Within r2SCAN + transition-state theory, hydrogen interstitial in low-density a-InGaZnO₄ with a density of 5.53 g cm⁻³ (168-atom supercell, sample 1) (remark: a learned potential made the glass; the activation energy is too high, to judge by measurements) is found to have a common logarithm of the defect's diffusion coefficient in cm² s⁻¹, charge state +1, 100 °C of -16.5, a common logarithm of the defect's diffusion coefficient in cm² s⁻¹, charge state +1, 200 °C of -13.3, a common logarithm of the defect's diffusion coefficient in cm² s⁻¹, charge state +1, 300 °C of -11.2 and a common logarithm of the defect's diffusion coefficient in cm² s⁻¹, charge state +1, 400 °C of -9.8.
oxygen vacancy in amorphous indium–gallium–zinc oxide (In:Ga:Zn atomic ratio 1:1:4) (156-atom supercell, sample 4) was studied in HISS + transition-state theory with r2SCAN prefactors (remark: a learned potential made the glass; not checked against measurements), where its log₁₀(D / cm² s⁻¹) at 100 °C for EF = E_CBM, including trapping at q = 0 equals -32.3, its log₁₀(D / cm² s⁻¹) at 200 °C for EF = E_CBM, including trapping at q = 0 equals -25.5, its log₁₀(D / cm² s⁻¹) at 300 °C for EF = E_CBM, including trapping at q = 0 equals -21.1 and its log₁₀(D / cm² s⁻¹) at 400 °C for EF = E_CBM, including trapping at q = 0 equals -18.0.
Within DD-PBE0 + transition-state theory with r2SCAN prefactors, oxygen vacancy in amorphous indium–gallium–zinc oxide (In:Ga:Zn atomic ratio 1:2:1) (171-atom supercell, sample 2) (remark: a learned potential made the glass; not checked against measurements; corrected for the glass's own relaxation) is found to have a log₁₀(D / cm² s⁻¹) at 100 °C for EF = E_CBM, including trapping at q = 0 of -24.3, a log₁₀(D / cm² s⁻¹) at 200 °C for EF = E_CBM, including trapping at q = 0 of -19.5, a log₁₀(D / cm² s⁻¹) at 300 °C for EF = E_CBM, including trapping at q = 0 of -16.4 and a log₁₀(D / cm² s⁻¹) at 400 °C for EF = E_CBM, including trapping at q = 0 of -14.1.
an O vacancy in amorphous In-Ga oxide (In:Ga = 1:5) (180-atom sample no. 1) was studied in r2SCAN + transition-state theory (remark: a learned potential made the glass; not checked against measurements), where its log₁₀(D / cm² s⁻¹) at 100 °C for EF = E_CBM, including trapping at q = 0 equals -22.7, its log₁₀(D / cm² s⁻¹) at 200 °C for EF = E_CBM, including trapping at q = 0 equals -18.2, its log₁₀(D / cm² s⁻¹) at 300 °C for EF = E_CBM, including trapping at q = 0 equals -15.3 and its log₁₀(D / cm² s⁻¹) at 400 °C for EF = E_CBM, including trapping at q = 0 equals -13.3.
V_O in a-Ga-Zn-O (Ga:Zn = 1:2) (156-atom supercell, sample 5) was studied in HSE06 (relaxed in HSE06) + transition-state theory with r2SCAN prefactors (remark: a learned potential made the glass; not checked against measurements), where its log₁₀(D / cm² s⁻¹) at 100 °C for EF = E_CBM, including trapping at q = 0 equals -26.5, its log₁₀(D / cm² s⁻¹) at 200 °C for EF = E_CBM, including trapping at q = 0 equals -20.7, its log₁₀(D / cm² s⁻¹) at 300 °C for EF = E_CBM, including trapping at q = 0 equals -17.0 and its log₁₀(D / cm² s⁻¹) at 400 °C for EF = E_CBM, including trapping at q = 0 equals -14.4.
Within HSE06 (relaxed in HSE06) + transition-state theory with r2SCAN prefactors, interstitial H in amorphous In-Ga-Zn oxide (In:Ga:Zn = 1:1:2) (162-atom sample no. 4) (remark: a learned potential made the glass; the activation energy is too high, to judge by measurements) is found to have a log₁₀(D / cm² s⁻¹) at 400 °C for EF = E_CBM, including trapping at q = -1 of -12.7.
an O vacancy in amorphous Ga-Zn oxide (Ga:Zn = 1:1) (162-atom sample no. 5) was studied in r2SCAN + transition-state theory (remark: a learned potential made the glass; not checked against measurements; a lower path may be missing), where its common logarithm of the defect's diffusion coefficient in cm² s⁻¹, charge state +2, 100 °C equals -22.5, its common logarithm of the defect's diffusion coefficient in cm² s⁻¹, charge state +2, 200 °C equals -18.1, its common logarithm of the defect's diffusion coefficient in cm² s⁻¹, charge state +2, 300 °C equals -15.2 and its common logarithm of the defect's diffusion coefficient in cm² s⁻¹, charge state +2, 400 °C equals -13.2.
Within HSE06 (relaxed in HSE06) + transition-state theory with r2SCAN prefactors, an O vacancy in amorphous In-Ga-Zn oxide (In:Ga:Zn = 2:1:3) (mean over samples) (remark: a learned potential made the glass; not checked against measurements) is found to have a common logarithm of the defect's diffusion coefficient in cm² s⁻¹, charge state +2, 100 °C of -20.0, a common logarithm of the defect's diffusion coefficient in cm² s⁻¹, charge state +2, 200 °C of -16.0, a common logarithm of the defect's diffusion coefficient in cm² s⁻¹, charge state +2, 300 °C of -13.5 and a common logarithm of the defect's diffusion coefficient in cm² s⁻¹, charge state +2, 400 °C of -11.7.
a-Ga₂O₃ with interstitial H (180-atom supercell, sample 3) was studied in HSE06 (relaxed in HSE06) + transition-state theory with r2SCAN prefactors (remark: a learned potential made the glass; the activation energy is too high, to judge by measurements), where its common logarithm of the defect's diffusion coefficient in cm² s⁻¹, charge state +1, 100 °C equals -18.1, its common logarithm of the defect's diffusion coefficient in cm² s⁻¹, charge state +1, 200 °C equals -14.6, its common logarithm of the defect's diffusion coefficient in cm² s⁻¹, charge state +1, 300 °C equals -12.3 and its common logarithm of the defect's diffusion coefficient in cm² s⁻¹, charge state +1, 400 °C equals -10.7.
Within HISS + transition-state theory with r2SCAN prefactors, V_O in a-In-Ga-O (In:Ga = 3:1) (180-atom supercell, sample 2) (remark: a learned potential made the glass; not checked against measurements; the highest saddle's energy is only estimated) is found to have a common logarithm of the defect's diffusion coefficient in cm² s⁻¹, charge state +2, 100 °C of -27.8, a common logarithm of the defect's diffusion coefficient in cm² s⁻¹, charge state +2, 200 °C of -21.9, a common logarithm of the defect's diffusion coefficient in cm² s⁻¹, charge state +2, 300 °C of -18.1 and a common logarithm of the defect's diffusion coefficient in cm² s⁻¹, charge state +2, 400 °C of -15.4.
oxygen vacancy in amorphous indium–gallium–zinc oxide (In:Ga:Zn atomic ratio 10:1:1) (average of all samples) was studied in HSE06 (relaxed in HSE06) + transition-state theory with r2SCAN prefactors (remark: a learned potential made the glass; not checked against measurements), where its common logarithm of the defect's diffusion coefficient in cm² s⁻¹, charge state +2, 100 °C equals -19.1, its common logarithm of the defect's diffusion coefficient in cm² s⁻¹, charge state +2, 200 °C equals -15.4, its common logarithm of the defect's diffusion coefficient in cm² s⁻¹, charge state +2, 300 °C equals -13.1 and its common logarithm of the defect's diffusion coefficient in cm² s⁻¹, charge state +2, 400 °C equals -11.4.
H at an interstitial site in amorphous Ga-Zn oxide (Ga:Zn = 1:5 at. ratio) (150-atom supercell, sample 2) was studied in HISS + transition-state theory with r2SCAN prefactors (remark: a learned potential made the glass; the activation energy is too high, to judge by measurements), where its common logarithm of the defect's diffusion coefficient in cm² s⁻¹, charge state +1, 100 °C equals -19.7, its common logarithm of the defect's diffusion coefficient in cm² s⁻¹, charge state +1, 200 °C equals -15.8, its common logarithm of the defect's diffusion coefficient in cm² s⁻¹, charge state +1, 300 °C equals -13.3 and its common logarithm of the defect's diffusion coefficient in cm² s⁻¹, charge state +1, 400 °C equals -11.5.
Within HSE06 + transition-state theory with r2SCAN prefactors, a-In₂O₃ with interstitial H (180-atom supercell, sample 5) (remark: a learned potential made the glass; the activation energy is too high, to judge by measurements) is found to have a common logarithm of the defect's diffusion coefficient in cm² s⁻¹, charge state +1, 100 °C of -18.7, a common logarithm of the defect's diffusion coefficient in cm² s⁻¹, charge state +1, 200 °C of -15.0, a common logarithm of the defect's diffusion coefficient in cm² s⁻¹, charge state +1, 300 °C of -12.5 and a common logarithm of the defect's diffusion coefficient in cm² s⁻¹, charge state +1, 400 °C of -10.8.
Within HSE06 (relaxed in HSE06) + transition-state theory with r2SCAN prefactors, interstitial H in amorphous In-Ga oxide (In:Ga = 1:1) (180-atom sample no. 3) (remark: a learned potential made the glass; the activation energy is too high, to judge by measurements) is found to have a common logarithm of the defect's diffusion coefficient in cm² s⁻¹, charge state +1, 100 °C of -19.9, a common logarithm of the defect's diffusion coefficient in cm² s⁻¹, charge state +1, 200 °C of -15.8, a common logarithm of the defect's diffusion coefficient in cm² s⁻¹, charge state +1, 300 °C of -13.2 and a common logarithm of the defect's diffusion coefficient in cm² s⁻¹, charge state +1, 400 °C of -11.3.
H interstitial in 1:3:2 (In:Ga:Zn) amorphous In-Ga-Zn oxide (168-atom supercell, sample 8) was studied in HSE06 (relaxed in HSE06) + transition-state theory with r2SCAN prefactors (remark: a learned potential made the glass; the activation energy is too high, to judge by measurements), where its common logarithm of the defect's diffusion coefficient in cm² s⁻¹, charge state +1, 100 °C equals -17.0, its common logarithm of the defect's diffusion coefficient in cm² s⁻¹, charge state +1, 200 °C equals -13.8, its common logarithm of the defect's diffusion coefficient in cm² s⁻¹, charge state +1, 300 °C equals -11.6 and its common logarithm of the defect's diffusion coefficient in cm² s⁻¹, charge state +1, 400 °C equals -10.2.
V_O in a-In-Zn-O (In:Zn = 5:1) (174-atom supercell, sample 1) was studied in HSE06 + transition-state theory with r2SCAN prefactors (remark: a learned potential made the glass; not checked against measurements), where its common logarithm of the defect's diffusion coefficient in cm² s⁻¹, charge state +2, 100 °C equals -18.1, its common logarithm of the defect's diffusion coefficient in cm² s⁻¹, charge state +2, 200 °C equals -14.6, its common logarithm of the defect's diffusion coefficient in cm² s⁻¹, charge state +2, 300 °C equals -12.3 and its common logarithm of the defect's diffusion coefficient in cm² s⁻¹, charge state +2, 400 °C equals -10.8.
Within DD-PBE0 + transition-state theory with r2SCAN prefactors, V_O in a-In-Ga-O (In:Ga = 1:2) (180-atom supercell, sample 2) (remark: a learned potential made the glass; not checked against measurements; corrected for the glass's own relaxation) is found to have a common logarithm of the defect's diffusion coefficient in cm² s⁻¹, charge state +2, 100 °C of -22.5, a common logarithm of the defect's diffusion coefficient in cm² s⁻¹, charge state +2, 200 °C of -18.0, a common logarithm of the defect's diffusion coefficient in cm² s⁻¹, charge state +2, 300 °C of -15.1 and a common logarithm of the defect's diffusion coefficient in cm² s⁻¹, charge state +2, 400 °C of -13.1.